a (1 1 0)-oriented intermetallic NbV₄Fe₅ surface in P4/mmm (4.0 Å film) was studied in MS1 (remark: doubtful), where its net magnetization equals 0.1 μ_B/atom.
Within PET-OMat-S (machine-learned potential), intermetallic Mn₃FePt₄Ni₅ in Cm (remark: not the ground state) is found to have a G_VRH of 73.21 GPa, an E_Hill of 191.2 GPa, a frequency of the highest optical mode at Γ in the computed cell of 259.2 cm^-1, a ΔE_mix vs. I4/m Fe₄Pt₄Ni₅ and I4/m Mn₄Pt₄Ni₅ of -1.540 meV/atom, a Poisson's ratio (Hill) of 0.306 and a vL (polycrystal) of 4.554 km/s.
Within r2SCAN+D3(BJ), substitutional sulfur on the nitrogen site (S_N) in Hf₂CN in I4₁/amd (1 in 8) (remark: doubtful: it includes the strain energy of another functional's geometry) is found to have a substitutional energy of 2.3 eV.
Substitutional antimony on the tellurium site (Sb_Te) (site 2 of 4) in Cd₅Hg₃Se₂Te₆ in Pmm2 (1 in 12) was studied in r2SCAN+D4 (remark: doubtful), where its net μ_spin per cell equals 0.333 Bohr magnetons and its max. atomic spin moment ms equals 0.069 Bohr magnetons.
Within vdW-DF-cx, substitutional selenium on the nitrogen site (Se_N) (2-fold site) in calcium nitride (CaN₆) in Fddd (1 in 36) is found to have a computed occupied-unoccupied gap of 0.711 eV.
intermetallic TaMo₁₀ in C2/m was studied in EAM (force field), where its G_VRH equals 119.2 GPa, its E_Hill equals 310.2 GPa, its Poisson's ratio (Hill) equals 0.301, its vL (polycrystal) equals 6.199 km/s, its transverse acoustic velocity vT in polycrystalline form equals 3.307 km/s and its Debye temperature from elastic constants equals 438.4 K.
Within GAM, substitutional lithium on the germanium site (Li_Ge) (site 1 of 2) in α-germanium(IV) nitride (1 in 12) is found to have a net μ_spin per cell of 3 Bohr magnetons and a max. atomic spin moment ms of 0.552 Bohr magnetons.
Within DFT-LDA, a sheet of ZrTeHI in R3m (1 layer) is found to have a cleaving energy of 0.2 J m-2.